Crystal; Symmetry; Case; Method; Remark; Result
substitutional Ti impurity at a lattice site 3.0 Å beneath the (101̄0) surface of Ru; -; -; BEEF-vdW on rescaled rev-vdW-DF2 geometries; the same calculation in rev-vdW-DF2 missed its lab check on pure metals; "substitution energy (Ti taken from solid Ti, Ru returned to solid Ru) -1.34 eV; segregation energy (from the like site 4.6 Å deep, negative if this site is favored) -0.24 eV"
a-Al₂O₃ with an OH site density of 7.2 sites/nm²; -; "reaction Mo(CO)6 → Mo(CO)5* + CO at a full inhibitor layer of 1,2,4-triazole (bound by triazole + OH* → C2H2N3* + H2O; 2.7 per nm²), less one molecule per cell,, 1.11 nm² supercell, gas pressure 10 Pa"; transition-state theory on r2SCAN+rVV10; "not checked against measurements; one patch of a glass that a learned potential made; the slab has a lower form; with estimated vibrations"; "log10 of the net rate per site in s⁻¹, ignoring competing reactions (150 °C) -8.2; log10 of the net rate per site in s⁻¹, ignoring competing reactions (250 °C) -6.7; log10 of the net rate per site in s⁻¹, ignoring competing reactions (350 °C) -5.7"
Hf₀.₅Zr₀.₅O₂:Te (Pca2₁, Te on 12.5% of cation sites); -; fully relaxed, one Hf₁₄Zr₁₄Te₄O₆₄ special quasirandom structure (SQS), single-domain, x_1 along the long axis and x_3 along P, with P referenced to fluorite; LDA; "not checked against measurements; functionals disagree widely"; "piezoelectric constant d33 -1.4 pm/V; piezoelectric constant d33,f of a clamped film (along c) -2.90 pm/V"
methylated amorphous SiO₂ as a model for SiOCH, with 2.8 Si–CH₃ nm⁻² and 1.4 OH nm⁻²; -; "reaction [C4H10O3Si]H* + RuO4 → [C4H10O3Si]RuO3(OH)* at a full inhibitor layer of butyltrihydroxysilane (bound by Si(nBu)(OH)3 → SiC4H11O3* + H*; 2.8 per nm²), less one molecule per cell,, in-plane cell area 1.45 nm²"; r2SCAN+rVV10; "not checked against measurements; an unconfirmed saddle; one patch of a glass that a learned potential made; the slab may have a lower form"; "transition-state energy (relative to the separated reactants) 0.58 eV; activation barrier (from the adsorbed state) 1.41 eV"
β-ZrF4(100) with one added ZrF4 unit; -; reaction Zr* + 4 F* + CH4(g) → ZrF3(CH3)(g) + HF(g) at the added Zr atom (originally bonded to 6 F), 1.54 nm² cell; ωB97M-V//r2SCAN+rVV10; r2SCAN+rVV10 missed its lab check on which materials etch; overall reaction energy per atom removed 4.37 eV
CH₃O(ads) on Ir(111); -; slab cell with a surface area of 1.03 nm²; RPBE//rev-vdW-DF2; -; "mean formation energy per adsorbate (8.7 per nm², against CH4(g), H2O(g) and H2(g)) 2.27 eV; mean formation energy per adsorbate (9.7 per nm², against CH4(g), H2O(g) and H2(g)) 2.47 eV; mean formation energy per adsorbate (10.7 per nm², against CH4(g), H2O(g) and H2(g)) 2.65 eV"
perovskite SrTiO₃:Hf (1 Hf_Ti per 8 f.u.); -; stress-free, space group R3, pseudocubic axes a ≤ b ≤ c; PBEsol; not checked against measurements; "lattice constant a 3.920 Å; lattice constant b 3.920 Å; lattice constant c 3.920 Å; volume per formula unit 60.23 Å³; mean bond angle at the anions that join octahedra 166.9 degrees; largest deviation of a cell angle from 90° 0.1 degrees"
intergranular diffusion of S along the Σ5 (210)[001] symmetrical tilt boundary in fcc Cu; -; -; RPBE; the same calculation in r2SCAN missed its lab check; "migration barrier of the pair of substitutional S and a vacancy on Cu sites (along [001]) 0.38 eV; migration barrier of the pair of substitutional S and a vacancy on Cu sites (along [1-20]) 0.78 eV; migration barrier of the S interstitial or interstitialcy (along [001]) 0.36 eV; migration barrier of the S interstitial or interstitialcy (along [1-20]) 0.79 eV"
non-crystalline In–Ga–Zn oxide with [In]:[Ga]:[Zn] = 10:1:1; -; "O atom (bonded to 4 In; 2.88 Å from the defect) at an O vacancy (charge 0; the missing O was bonded to 2 In and 1 Zn; nearest metals In at 1.7 Å, In at 1.9 Å, Zn at 2.1 Å, In at 3.4 Å and In at 3.5 Å)"; r2SCAN; "not checked against measurements; a learned potential made the glass; it may ionize in a larger cell; with the core hole its sign may differ"; "initial-state O 1s binding-energy shift (relative to its element's mean in the defect-free film) 0.16 eV; initial-state O 1s binding-energy shift (relative to the same atom without the defect) 0.06 eV"
amorphous In-Ga-Zn oxide (In:Ga:Zn = 2:1:1); -; "In atom (bonded to 5 O; 3.51 Å from the defect) at interstitial H (charge -1; as H on metal; nearest metals In at 1.8 Å, In at 1.9 Å, Ga at 2.8 Å, In at 3.4 Å and Ga at 3.5 Å)"; r2SCAN; "not checked against measurements; a learned potential made the glass; usually not the lowest form at this charge; without the cell's charged background, about 0.2 eV higher per unit of positive charge; with the core hole its sign may differ"; "initial-state In 1s binding-energy shift (relative to its element's mean in the defect-free film) -0.11 eV; initial-state In 1s binding-energy shift (relative to the same atom without the defect) 0.10 eV"
pair of neutral Rb and Ag atoms in vacuum; -; lowest state identified, spin-unrestricted SCF; scalar-relativistic r2SCAN; -; "net number of unpaired spins (0.3 Å apart) 2; net number of unpaired spins (0.4 Å apart) 2; net number of unpaired spins (0.45 Å apart) 4; net number of unpaired spins (0.5 Å apart) 2; net number of unpaired spins (0.6 Å apart) 2; net number of unpaired spins (0.7 Å apart) 2"
reaction 3 Rh(acac)(CO)2(g) + 8 SiH2I2(g) → Rh3Si4(s) + 4 SiI4(g) + 3 CH3CCH(g) + 3 CH2CO(g) + 6 CO(g) + 13/2 H2(g) + 3 H2O(g); -; acac: acetylacetonate; optB88-vdW//rev-vdW-DF2; this method missed its lab check, putting depositions too far uphill; "electronic reaction energy 8.34 eV; reaction free energy with each gas at 1 bar (200 °C) -1.86 eV; reaction free energy with each gas at 1 bar (300 °C) -3.78 eV; reaction free energy with each gas at 1 bar (400 °C) -5.69 eV"
formation of the HfH⁺/Cl⁻ ion pair in electron collisions with free HfHCl molecules; -; -; CCSD(T)//ωB97X-D3(BJ); not checked against measurements; thermochemical threshold energy at 0 K 8.46 eV
the bcc Mo(110) / 9 atomic planes of O-terminated monoclinic MoO2(010) / bcc W(110) junction; -; listed from the bottom up, matched at 12:3:12 surface cells, strained by up to 3.8%, each crystal's close-packed rows turned from the last one's by 12° then 12°; PBEsol + Landauer transport; "the same calculation in r2SCAN missed its lab check on sharp joins of pure metals; an idealized interface; a layer is distorted or partly rebuilt; its magnetic state is unsure; a lower structure may exist"; "specific resistance of one spin channel alone (spin up) 7.69 fΩ m²; specific resistance of one spin channel alone (spin down) 7.69 fΩ m²"
dissociation step *Co(PF₃)₄ → *Co(PF₃)₃ + *PF₃ on the (110) facet of CoAl terminated by both Al and Co; -; -; r2SCAN+rVV10//rev-vdW-DF2; "the same calculation in rev-vdW-DF2 missed its lab check; the energy of spin polarization is rev-vdW-DF2's; the slab's lower magnetic state isn't used"; activation barrier from the adsorbed reactant 0.39 eV
amorphous TiO2 with 4.1 OH per nm²; -; "reaction MoCl5 → MoCl4* + Cl* at a full inhibitor layer of bis(dimethylamino)dimethylsilane (bound by SiMe2(NMe2)2 + H* → SiC4H12N* + C2H7N; 2.0 per nm²), 1.46 nm² cell, gas at 10 Pa"; transition-state theory on HSE06-D3(BJ)//r2SCAN+rVV10; "not checked against measurements; in the adsorbed product the ligand only bridges to the surface; its electronic state is in doubt; one patch of a glass that a learned potential made; the adsorbed precursor is ionized, so this holds only at about one per cell; the product can fall back, so it assumes a further step that takes 1 s; with estimated vibrations"; "log10 of the net rate per site in s⁻¹, ignoring competing reactions (250 °C) -7.1; log10 of the net rate per site in s⁻¹, ignoring competing reactions (400 °C) -8.6; log10 of the net rate per site in s⁻¹, ignoring competing reactions (550 °C) -9.6"
a free-standing (100) film of 2 cation layers cut from polar orthorhombic (Pca21) HfO2; -; polar axis c, with 2 H2O taken up on each face per 25 Å² cell; LDA on r2SCAN+rVV10 geometries; the same calculation in r2SCAN+rVV10 missed its lab check; surface energy (mean of both faces, relative to the crystal and free H2O at 0 K) -0.49 J/m²
breakup of surface-bound SiI₂OC(CH₃)(CHC(CH₃)(O)) into surface-bound acac and SiI₂ fragments on the PtSi(011) slab terminated by silicon (bulk cell edges b < a < c); -; acac: acetylacetonate; rev-vdW-DF2; "this method missed its lab check; a much lower path may exist"; activation barrier from the adsorbed reactant 1.62 eV
diamond cubic Si; Fd-3m; C on Si's site next to interstitial Co, charge 0, spin 1/2, about C2v symmetry, nucleus: Si with 4 Si at 2.36 to 2.44 Å, 4.7 Å from the atom with the most spin, mean of 2 alike; HSE06; the isotropic part lacks core polarization; "principal ²⁹Si hyperfine value (smallest in size) 8.54 MHz; principal ²⁹Si hyperfine value (middle in size) 8.77 MHz; principal ²⁹Si hyperfine value (largest in size) 8.86 MHz"
(101̄0)-plane 180° domain wall of wz-GaN; -; (10-10) inversion domain boundary, IDB* structure, εxx = εyy = -2% with z ∥ c; HSE06 on r2SCAN+rVV10 geometries; not checked against measurements; "wall energy 346.7 mJ/m²; barrier for the whole wall to move one step 652.0 mJ/m²"
bixbyite In2O3; Ia-3; Al on In's site next to C on O's site, charge +4, C1 symmetry, local vibrational mode: the 2nd highest of 7 found about its light atoms, mainly a stretch of O-C; RPBE at r2SCAN's lattice; "its lab check passed, but had no case like this; further local modes may be missing"; harmonic wavenumber 1358 cm-1
Cl at an interstitial site in amorphous In-Ga oxide (In:Ga = 2:1 at. ratio); -; at a site where it rests at charge -1 as a chloride ion, with Cl bonded to In at 2.47 Å, Ga at 2.70 Å, In at 2.83 Å, Fermi level at the conduction band minimum, against ½Cl2; r2SCAN; "a learned potential made the glass; not checked against measurements; one site in one model; includes a lasting rearrangement of the glass"; formation energy (charge -1) -0.16 eV
O⁻ formation from gas-phase MnO₂F⁻ by neutral loss of MnOF; -; -; ωB97M-V//ωB97X-D3(BJ); "not checked against measurements; unsure, as CCSD(T) disagrees; the double hybrid and the other functionals disagree; a ground state's spin is unsure; spin-contaminated"; dissociation energy at 0 K 5.20 eV
amorphous In-Ga-Zn oxide (In:Ga:Zn = 2:2:1); -; "Zn atom (neighbours O at 1.89 and 1.97 Å; H at 1.59 Å; nearest metal Ga at 3.01 Å; 1.59 Å from the defect) at interstitial H (charge -1; as H on metal; nearest metals Zn at 1.6 Å, In at 2.3 Å, In at 2.6 Å, Ga at 3.4 Å and In at 3.6 Å)"; LAK on r2SCAN geometries; "such values missed their lab check; a learned potential made the glass; usually not the lowest form at this charge"; "quadrupole coupling C_Q of ⁶⁷Zn 54.8 MHz; field-gradient asymmetry η 0.24"
second transition state in the aqueous cleavage of the Si-O bond of Si(OH)-O at a corner of the prism Si6O9, on the edge between its two triangles, whose other corners bear H (a cluster model of SiO2) by water (helped by H3PO4); -; "3 further explicit waters, etchant at 1 mol/L, associative path; at this point: 2 H transfers"; B3LYP-D4/C-PCM; -; "Si-O distance (bond to the leaving group) 1.674 Å; magnitude of the imaginary frequency 417 cm-1"
polar Pca2₁ phase of ZrO₂ with 3.12 cat.% Ca and compensating vacancies on 1.56% of O sites; -; film orientation (111), biaxial strain -2%, alloy model: one Zr₃₁CaO₆₃ SQS, domain state: single, tensor axes: 1 = long axis, 3 = P direction from the fluorite reference; PBEsol; not checked against measurements; "elastic constant C11 389 GPa; elastic constant C22 373 GPa; elastic constant C33 359 GPa; elastic constant C23 129 GPa; elastic constant C13 133 GPa; elastic constant C12 167 GPa"
amorphous Si3N4 with 4.3 NH2 and 4.3 NH per nm²; -; O atom (bonded to Ru, and to Si of the surface) of intact adsorbed RuO4, coverage 0.86 per nm²; HSE06 ΔSCF on r2SCAN+rVV10 geometries; "its lab check passed, but had no case like this; one small patch, and a learned potential made the glass; the surface is metastable, as it has a lower form; a bond of the surface opens; less sure, as electrons probably drifted into a level that the hole pulls down"; core-level O 1s binding energy (from the vacuum level of the adsorbate-free surface, calibrated to one measured line) 534.74 eV
AlN; -; W_{Al} defect, +3 charge state, 1 × 10²⁰ defects per cm³, excluding scattering by free carriers, isotropic average; PBEsol (partly with r2SCAN force constants) + T-matrix and Boltzmann transport; "the same calculation in r2SCAN missed its lab check on dopants that give free carriers; the defect's scattering is probably a little low"; "lattice thermal conductivity at 300 K (free paths limited by boundaries to 20 nm) 23.3 W/(m K); lattice thermal conductivity at 300 K (free paths limited by boundaries to 100 nm) 40.3 W/(m K); lattice thermal conductivity at 300 K (free paths limited by boundaries to 1000 nm) 54.9 W/(m K)"
pair of neutral Ti and Ba atoms in vacuum; -; lowest-energy electronic solution found, classical scattering integral over the repulsive part of the pair potential, energy as ECM; scalar-relativistic r2SCAN; not checked against measurements; "momentum-transfer cross section (at 100 eV) 4.72 Å²; momentum-transfer cross section (at 300 eV) 2.88 Å²; momentum-transfer cross section (at 1000 eV) 1.48 Å²; momentum-transfer cross section (at 3000 eV) 0.765 Å²"
beta-Ga₂O₃; -; Te_{O} defect, 3-fold Ga-coordinated O site, mean distance 1.91 Å, total magnetic moment 0 μB for q = +2 and 1 μB for q = +1; HSE06; "a lower electronic state was found; one charge is never the lowest (negative U); one vibration describes it poorly; the host also self-traps holes; such values missed their lab check"; emission width at 0 K (hole capture at charge +1) 0.41 eV
rock-salt TiC; Fm-3m; O on C's site next to a vacancy of C, in the lowest form on its migration path; RPBE; "a rival form or path lies close; not checked against measurements"; relaxation volume 0.6 Å³
gaseous TiCl2(NH3)⁻; -; anion of: amminedichlorotitanium; ωB97M-V//ωB97X-D3(BJ); "a ground state's spin is unsure; spin-contaminated"; ground-state spin multiplicity 2